{"compound": "monoclinic ZrO2", "space_group": "P21/c", "system": "vacancy of O next to a vacancy of Zr, charge -3, spin 1/2, on the O site with 3 Zr at a mean 2.09 Å, about C1 symmetry, nucleus: O with 4 Zr at 2.12 to 2.28 Å, 4.93 Å from the atom with the most spin", "method": "r2SCAN on HSE06 geometries", "remark": "in a test radical the isotropic part was over 25% off the all-electron value", "isotropic ¹⁷O hyperfine coupling a [MHz]": -6.86, "axial ¹⁷O hyperfine coupling b (A∥ = a + 2b) [MHz]": -1.17}
{"compound": "monoclinic HfO2", "space_group": "P21/c", "system": "interstitial Co, charge 0, spin 1/2, about C1 symmetry, nucleus: O with 4 Hf at 2.10 to 2.29 Å, 2.89 Å from the atom with the most spin", "method": "HSE06", "isotropic ¹⁷O hyperfine coupling a [MHz]": 12.1, "axial ¹⁷O hyperfine coupling b (A∥ = a + 2b) [MHz]": 4.95, "quadrupole coupling eQVzz/h of ¹⁷O [MHz]": 0.76, "field-gradient asymmetry η": 0.31, "net spin on the atom (in its Voronoi cell) [electrons]": -0.057, "net s spin on the atom (in its PAW sphere) [electrons]": -0.001}
{"compound": "alpha-quartz SiO₂", "system": "interstitial Pt, charge +1, spin 1/2, about C2 symmetry, nucleus: O with 2 Si at 1.67 Å and 1 Pt at 2.05 Å, 2.05 Å from the atom with the most spin, mean of 2 alike", "method": "PBEsol on HSE06 geometries", "isotropic ¹⁷O hyperfine coupling a [MHz]": -4.93, "axial ¹⁷O hyperfine coupling b (A∥ = a + 2b) [MHz]": -3.64, "quadrupole coupling eQVzz/h of ¹⁷O [MHz]": 5.94, "net spin on the atom (in its Voronoi cell) [electrons]": 0.025}
{"compound": "HfZrO4", "space_group": "Pc", "system": "interstitial O next to interstitial O, polar orthorhombic phase, Hf and Zr in alternate (001) planes, charge -1, spin 1/2, about C1 symmetry, nucleus: O with 1 O at 1.43 Å, 2 Zr at 2.09 to 2.14 Å and 1 Hf at 2.69 Å, part of the defect, 3.09 Å from the atom with the most spin", "method": "HSE06", "remark": "this charge is never the stable one", "isotropic ¹⁷O hyperfine coupling a [MHz]": 0.12, "axial ¹⁷O hyperfine coupling b (A∥ = a + 2b) [MHz]": -0.34, "quadrupole coupling eQVzz/h of ¹⁷O [MHz]": -17.6, "field-gradient asymmetry η": 0.26, "net spin on the atom (in its Voronoi cell) [electrons]": 0.000}
{"compound": "α-Al2O3", "space_group": "R-3c", "system": "Ge on Al's site, charge -2, spin 1/2, about C3 symmetry, nucleus: O with 4 Al at 1.87 to 1.99 Å, 2.86 Å from the atom with the most spin, mean of 3 alike", "method": "r2SCAN on HSE06 geometries", "remark": "this charge is never the stable one; in a test radical the isotropic part was over 25% off the all-electron value", "isotropic ¹⁷O hyperfine coupling a [MHz]": -59.0, "axial ¹⁷O hyperfine coupling b (A∥ = a + 2b) [MHz]": -5.71}
{"compound": "bixbyite In₂O₃", "space_group": "Ia-3, cubic", "system": "N atom occupying an O lattice site paired with a N atom occupying an O lattice site, charge +1, spin 1/2, about C2 symmetry, nucleus: O with 4 In at 2.13 to 2.24 Å, 2.77 Å from the atom with the most spin, mean of 2 alike", "method": "PBEsol on HSE06 geometries", "isotropic ¹⁷O hyperfine coupling a [MHz]": -15.4, "axial ¹⁷O hyperfine coupling b (A∥ = a + 2b) [MHz]": -4.83, "quadrupole coupling eQVzz/h of ¹⁷O [MHz]": 1.73, "net spin on the atom (in its Voronoi cell) [electrons]": 0.031}
{"compound": "InGaZnO₄", "space_group": "P2/m, monoclinic", "system": "Mn atom occupying a Ga lattice site, Ga and Zn ordered in rows, charge +2, spin 1, about Cs symmetry, nucleus: O with 1 Mn at 1.82 Å and 3 In at 2.27 to 2.34 Å, 1.82 Å from the atom with the most spin", "method": "r2SCAN on HSE06 geometries", "remark": "in a test radical the isotropic part was over 25% off the all-electron value", "isotropic ¹⁷O hyperfine coupling a [MHz]": -2.77, "axial ¹⁷O hyperfine coupling b (A∥ = a + 2b) [MHz]": 3.30}
{"compound": "ZrSiO4", "space_group": "I41/amd", "system": "vacancy of Zr, charge -3, spin 1/2, about Cs symmetry, nucleus: O with 1 Si at 1.69 Å and 1 Zr at 2.37 Å, with the most spin", "method": "DD-PBE0 on HSE06 geometries", "remark": "this charge is never the stable one; the state is in doubt", "isotropic ¹⁷O hyperfine coupling a [MHz]": -39.4, "axial ¹⁷O hyperfine coupling b (A∥ = a + 2b) [MHz]": -131, "quadrupole coupling eQVzz/h of ¹⁷O [MHz]": -14.9, "net spin on the atom (in its Voronoi cell) [electrons]": 0.893}
{"compound": "wurtzite ZnO", "space_group": "P63mc", "system": "vacancy of Zn next to interstitial H, charge +1, spin 1, about Cs symmetry, nucleus: O with 3 Zn at 2.01 to 2.02 Å, with the most spin, mean of 2 alike", "method": "PBEsol on HSE06 geometries", "isotropic ¹⁷O hyperfine coupling a [MHz]": -7.79, "axial ¹⁷O hyperfine coupling b (A∥ = a + 2b) [MHz]": -24.5, "quadrupole coupling eQVzz/h of ¹⁷O [MHz]": -2.16, "net spin on the atom (in its Voronoi cell) [electrons]": 0.379}
{"compound": "monoclinic Ga₂O₃", "system": "Ga vacancy paired with a F atom occupying an O lattice site, charge +1, spin 3/2, on the Ga site with 4 O at a mean 1.84 Å and the O site with 3 Ga at a mean 1.91 Å, about Cs symmetry, nucleus: O with 3 Ga at 1.85 to 1.96 Å, 2.53 Å from the atom with the most spin, mean of 2 alike", "method": "r2SCAN on HSE06 geometries", "remark": "the ground state is unsure; in a test radical the isotropic part was over 25% off the all-electron value", "isotropic ¹⁷O hyperfine coupling a [MHz]": -9.73, "axial ¹⁷O hyperfine coupling b (A∥ = a + 2b) [MHz]": -6.68}
{"compound": "HfSiO4", "space_group": "I41/amd", "system": "Si on Hf's site, charge +1, spin 1/2, about C1 symmetry, nucleus: O with 1 Si at 1.63 Å and 2 Hf at 2.13 to 2.23 Å, 2.67 Å from the atom with the most spin", "method": "r2SCAN on HSE06 geometries", "remark": "a lower, rearranged state exists; in a test radical the isotropic part was over 25% off the all-electron value", "isotropic ¹⁷O hyperfine coupling a [MHz]": -7.05, "axial ¹⁷O hyperfine coupling b (A∥ = a + 2b) [MHz]": -8.26}
{"compound": "A-La₂O₃", "system": "O vacancy, charge -2, spin 1, on the O site with 4 La at a mean 2.39 Å, about C3v symmetry, nucleus: O with 6 La at 2.64 to 2.84 Å, 5.19 Å from the atom with the most spin, mean of 3 alike", "method": "DD-PBE0 on HSE06 geometries", "isotropic ¹⁷O hyperfine coupling a [MHz]": 2.18, "axial ¹⁷O hyperfine coupling b (A∥ = a + 2b) [MHz]": 0.31, "quadrupole coupling eQVzz/h of ¹⁷O [MHz]": 0.65, "net spin on the atom (in its Voronoi cell) [electrons]": -0.007}
{"compound": "sinoite (Si₂N₂O)", "system": "Si vacancy, charge -1, spin 1/2, about C1 symmetry, nucleus: O with 2 Si at 1.63 to 1.81 Å, 3.05 Å from the atom with the most spin", "method": "HSE06", "remark": "this charge is never the stable one", "isotropic ¹⁷O hyperfine coupling a [MHz]": -6.59, "axial ¹⁷O hyperfine coupling b (A∥ = a + 2b) [MHz]": -2.12, "quadrupole coupling eQVzz/h of ¹⁷O [MHz]": -6.17, "field-gradient asymmetry η": 0.47, "net spin on the atom (in its Voronoi cell) [electrons]": 0.012, "net s spin on the atom (in its PAW sphere) [electrons]": 0.001}
{"compound": "rutile GeO₂", "system": "Ge vacancy, charge -1, spin 1/2, about Cs symmetry, nucleus: O with 1 O at 1.33 Å, part of the defect and with the most spin", "method": "HSE06", "remark": "the state is in doubt", "isotropic ¹⁷O hyperfine coupling a [MHz]": -56.4, "axial ¹⁷O hyperfine coupling b (A∥ = a + 2b) [MHz]": -133, "quadrupole coupling eQVzz/h of ¹⁷O [MHz]": 20.1, "field-gradient asymmetry η": 0.62, "net spin on the atom (in its Voronoi cell) [electrons]": 0.750, "net s spin on the atom (in its PAW sphere) [electrons]": 0.012}